DFT results

When EuPt$_3$In$_2$ in P6/mmm, hexagonal is calculated with GGA-PBE, the average volume per atom is 21.1 A^3/atom.
When AlZrO$_2$N in P3m1, trigonal is calculated with rev-vdW-DF2, the average volume per atom is 12.2 A^3/atom.